compound  symmetry  functional  atomic volume [Å^3/atom]
IrCu₃  No. 25  AM05  12.2